| Formula | Symmetry | System | Theory | Remark | Result |
|---|---|---|---|---|---|
| Mo substituting for Cu at the Σ5 (310)[001] symmetric tilt grain boundary in θ-CuAl₂ | - | Γ = 1/0.91 atoms/nm² | r2SCAN | not checked against measurements; a lower, rearranged form isn't counted; may depend strongly on the coverage | solute binding energy at the most stable site relative to a substitutional site in bulk CuAl₂, negative if bound -0.14 eV |
| TiN(111), with a full layer of O in the places of the next N, and H on one O in three | - | reaction O-H* + TiCl4 → O-TiCl3* + HCl (first ligand exchange), cell cross-section 0.93 nm² parallel to the surface | r²SCAN+rVV10 | not checked against measurements | E_ads of the unreacted molecule (negative = bound) -0.91 eV; reaction energy from separated reactants to separated products, best site found -0.53 eV; reaction energy excluding product desorption (separated reactants to adsorbed products) -0.68 eV |
| entrance-channel complex of the gas-phase Nb(NH₂)₃Cl₂ + NH₃ → Nb(NH₂)₄Cl + HCl protolysis | - | 2S+1 = 1 | ωB97X-D3(BJ) | - | relative entropy at 298 K and 1 bar (vs. separated reactants) -154.4 J/(mol K); Hirshfeld charge of the first reactant fragment -0.21 e |
| hexagonal AlTi₂N | P6₃/mmc | vacancy-mediated chromium diffusion, substituting for Al, as a complex with a vacant Al site | optB86b-vdW on r²SCAN geometries | not checked against measurements | Eb(solute–vacancy), with Eb > 0 for attraction -0.03 eV |
| reaction NiCp(NO)* → Ni(NO)* + (Cp)* on Al/Ni-terminated NiAl(110) precovered with 3.0 (Cp) per nm² | - | 1.64 nm² of surface per periodic cell | harmonic transition-state theory on rev-vdW-DF2 | this method missed its lab check on clean surfaces' barriers; a lower path may have been missed; only an estimate, as no saddle converged; may be too fast, as any rise to the separated fragments isn't counted | log10 of the forward rate constant in s⁻¹ at 200 °C -8.7; log10 of the forward rate constant in s⁻¹ at 300 °C -4.6; log10 of the forward rate constant in s⁻¹ at 400 °C -1.7; log10 γ (reaction probability per gas-phase collision with the surface, no blocking by the layer, 300 °C) -9.0 |
| non-crystalline Ga-Zn oxide of metal composition Ga:Zn = 1:1 | - | O atom (neighbours Ga at 1.93 Å (which has 4 O), Ga at 1.94 Å (4 O), Ga at 1.97 Å (4 O), Zn at 2.20 Å (4 O); 1.89 Å from the defect) at an O vacancy (charge +2; the missing O was bonded to 2 Ga and 1 Zn; nearest metals Ga at 1.7 Å, Ga at 2.0 Å, Zn at 2.3 Å, Ga at 2.6 Å and Ga at 2.7 Å) | r2SCAN | not checked against measurements; a learned potential made the glass; without the cell's charged background, about 0.2 eV higher per unit of positive charge; with the core hole its sign may differ | initial-state O 1s binding energy relative to the average for oxygen in the defect-free film 1.17 eV; initial-state ΔBE(O 1s) vs. the same atom without the defect 1.10 eV |
| Si | - | cobalt–carbon defect pair (Coᵢ–C_Si), N↑ − N↓ equivalent to 2 μB at q = +1 and 1 μB at q = 0 | HISS | the pair isn't bound at some charges; such barriers missed their lab check, and real ones can be far lower | ΔEb for electron capture, q = +1 (classical, from potential energy curves along the configuration coordinate) 0.01 eV; activation barrier for capture of an electron at charge +1, Marcus model 0.01 eV; hole capture barrier from Marcus theory (initial charge state 0) 0.21 eV |
| β-Si3N4(0001) with 6.0 NH2 and 6.0 NH per nm² | - | band of the umbrella of CH3 bonded to N (one mode per cell) at the reacting site after the step N-Hf(NH2)(NEtMe)2* + NH3 → N-Hf(NH2)2(NEtMe)* + HNEtMe (earlier: Hf(NEtMe)4 binds at N-H and loses NEtMe as HNEtMe, then NH3 replaces the grafted group's NEtMe with NH2, releasing HNEtMe), 1.5 nm² cell | PBEsol | not checked against measurements; the product may have lower forms | IR intensity per cell with the field normal to the surface 0.1 km/mol |
| H₃PO₄-assisted SiF₃-NHSi(NH₂)₃ + H2O reaction (aqueous Si–N cleavage, silicon nitride cluster model) | - | 3 added explicit waters, c(etchant) = 1 mol/L, along the associative path | ωB97M-V/SMD//B3LYP-D4 | this method missed its lab check | ΔG(separated reactants → adduct IM3) at 25 °C -27.2 kJ mol⁻¹; G(TS4) − G(separated reactants) for Si-N cleavage at 25 °C -23.5 kJ mol⁻¹; G(product complex) − G(separated reactants) at 25 °C -53.8 kJ mol⁻¹ |
| wurtzite GaN with Lu on 33.3% of the cation sites | - | (0001) film at +2% biaxial strain, one quasi-random Ga32Lu16N48 cell | LDA | the same calculation in r2SCAN+rVV10 missed its lab check | ε∞,⊥ 6.34; electronic contribution-only relative permittivity ε∞,33, 3 ∥ c 6.49 |
| clean W(110) surface after addition of 3.5 H/nm² | - | recoil ejection of W from the surface, W kicked along the outward surface normal, bonded to the surface by 10 W-W and 1 W-H bonds, 1.06 Å beneath the topmost atom, 0.85 nm² supercell, T = 0 K | r²SCAN molecular dynamics | not checked against measurements; the free atom's calculated spin isn't the real one's | estimated outward kinetic energy of the ejected W atom after a recoil of 11.21 eV 0.45 eV; estimated outward kinetic energy of the ejected W atom after a recoil of 14.39 eV 3.79 eV |
| O_i near the a-La₂O₃/a-SiO₂ interface | - | 4.8 Å past interface 2 into the amorphous SiO₂, for q = 0 bound to 1 O + 1 Si, for q = -2 bound to 2 Si | TASK | one site in one model; includes a wider rearrangement of the stack; the defect moves or rebonds away from this site; not converged with the cell's size; its depth differs with its charge; the same calculation in HSE06 missed its lab check | spacing of the (q/q−1) and (q+1/q) charge transition levels, U_eff = ε(q/q−1) − ε(q+1/q), at q = -1 -2.21 eV |
| α-Al₂O₃ | - | platinum on the aluminum site, charge +2, spin 1/2, about C1 symmetry, nucleus: Al with 6 O at 1.84 to 1.97 Å, 3.35 Å from the atom with the most spin | r²SCAN on HSE06 geometries | - | ²⁷Al CQ -1.71 MHz; Voronoi spin population of the atom -0.003 electrons |
| amorphous In-Ga-Zn oxide (In:Ga:Zn = 3:2:1) | - | O atom (neighbours Ga at 1.82 Å (which has 4 O), In at 2.15 Å (6 O), In at 2.35 Å (6 O), In at 2.52 Å (7 O)), defect-free, quenched sample 4, 1 eV broadening, energy scale calibrated to ZnO's measured peak | r²SCAN with a full core hole | not checked against measurements; a learned potential made the glass | X-ray absorption cross-section σ at O K-edge peak 1 of 3 1.20 Mb; peak absorption cross section at the oxygen K edge (2nd peak out of 3) 0.65 Mb; O K-edge XANES intensity at the top of peak 3 of 3 (as a cross section) 0.54 Mb |
| Li-Ga codoped zincblende ZnO with 16.7% and 16.7% of the cations replaced, respectively | - | zero stress, one Zn₃₂Li₈Ga₈O₄₈ special quasirandom structure (SQS) | HSE06 on r²SCAN+rVV10 geometries | not checked against measurements | VBM position with the wurtzite VBM as zero, anion-aligned -0.42 eV; conduction band minimum relative to that of the wurtzite phase, anion-aligned 0.01 eV |
| non-crystalline In-Zn oxide of metal composition In:Zn = 1:3 | - | O atom (bonded to 5 Zn; 2.97 Å from the defect) at an O vacancy (charge +2; the missing O was bonded to 1 In and 2 Zn; nearest metals Zn at 2.2 Å, In at 2.2 Å, Zn at 2.2 Å, Zn at 2.5 Å and Zn at 2.8 Å) | HSE06 on r²SCAN geometries | such values missed their lab check; a learned potential made the glass | electric quadrupole coupling constant C_Q of the O-17 nucleus -1.84 MHz |
| N on O's site near the interface of Al2O3 on Al0.25Ga0.75N(0001) | - | 1.7 Å into the amorphous Al2O3 from interface 2, the N face, (000-1), of Al0.25Ga0.75N against Al2O3, at a site bonded to 3 Al | HSE06 | one site in one model; the defect moves or rebonds away from this site; this method missed its lab check | spacing of the (q/q−1) and (q+1/q) charge transition levels, U_eff = ε(q/q−1) − ε(q+1/q), at q = 0 0.90 eV |
| unpassivated (0001) face of hexagonal La₂O₃ | - | ordered monolayer of the thiol C8H18S (R-SH → RS* + H*, R = octyl, H* on a surface anion), Γ = 3.74 molecules nm⁻², 2/cell | optB88-vdW on rev-vdW-DF2 geometries | this kind of calculation missed its lab check; such changes were mostly too negative; includes a rearrangement of the surface | surface-dipole contribution to the work function change on coating (vacuum-level step, no band bending) -0.41 eV |
| oxidation by aqueous H₂O₂ plus NH₃ of the Si-Si back bond of Si(OH)-Si at a corner of an H-capped Si10 cluster ((111) model) | - | 1 mol dm⁻³ preassociated etchant, 3 further water molecules treated explicitly, oxidation in more than one elementary step | B3LYP-D4/C-PCM | this method missed its lab check; rough, as its top isn't a saddle | rise in G at 25 °C evaluated between the same two points as the ωB97M-V barrier 80.6 kJ mol⁻¹ |
| amorphous oxide with a metal composition of In:Ga:Zn = 1:1:4 | - | O atom (bonded to 1 In, 1 Ga and 2 Zn; 3.65 Å from the defect) at an O vacancy holding two H (charge +2; as one H on metal and a hydroxyl; the missing O was bonded to 2 In and 2 Zn; nearest metals In at 1.9 Å, Zn at 2.1 Å, Zn at 2.2 Å, Ga at 3.1 Å and In at 3.2 Å) | HSE06 on r²SCAN geometries | such values missed their lab check; a learned potential made the glass | electric quadrupole coupling constant C_Q of the O-17 nucleus 2.20 MHz |
| monoclinic HfO2 | P21/c | S on O's site next to Sn on Hf's site, charge -1, spin 1/2, on the O site with 3 Hf at a mean 2.08 Å, about C1 symmetry | HSE06 | this charge is never the stable one | integrated spin density summed over all Hf sites 0.10 electrons; integrated spin density summed over all O sites 0.39 electrons; integrated spin density summed over all S sites 0.15 electrons; integrated spin density summed over all Sn sites 0.35 electrons |
| gas-phase reaction Pt(CH₃O)F₅ + CH₃OH → Pt(CH₃O)₂F₄ + HF | - | - | ωB97M-V//ωB97X-D3(BJ) | this method missed its lab check on transition metals' reaction enthalpies; a species has a lower, rearranged form; strong spin-orbit coupling is left out | reaction enthalpy ΔHr (298 K) -117.8 kJ mol⁻¹; molar Gibbs energy change on reaction at 100 °C and a pressure of 1 bar -105.3 kJ mol⁻¹; molar Gibbs energy change on reaction at 200 °C and a pressure of 1 bar -102.3 kJ mol⁻¹; molar Gibbs energy change on reaction at 300 °C and a pressure of 1 bar -99.6 kJ mol⁻¹; molar Gibbs energy change on reaction at 400 °C and a pressure of 1 bar -97.0 kJ mol⁻¹ |
| α-cristobalite SiO₂(101) with 4.9 OCH₃ per nm² | - | etch step (*O)3Si(OCH3) + HCl(g) → (*O)2SiCl(OCH3) + *OH (HCl breaking the Si-O back bond), computational cell spanning 1.63 nm² in the surface plane | HSE06-D3(BJ)//r²SCAN+rVV10 | - | computed electronic gap of the starting thin slab model, counting surface states 6.95 eV; E_HOMO − E_vac of the slab before reaction -7.59 eV; lowest unoccupied orbital energy of the initial slab on the absolute vacuum scale -0.64 eV; computed electronic gap of the thin slab model at the TS geometry, counting surface states 6.70 eV; computed Eg of the thin slab with adsorbed products, surface states included 6.87 eV |
| near-interface Ga_Hf in an a-HfO₂/a-InGa₃Zn₂O₈ stack | - | at a depth of 1.7 Å in amorphous HfO₂ from interface 1, 5-fold coordinated by O | HSE06 | one site in one model; this method missed its lab check | isotropic part of the 17O hyperfine tensor at the atom with the largest spin, charge state 0 -47.1 MHz |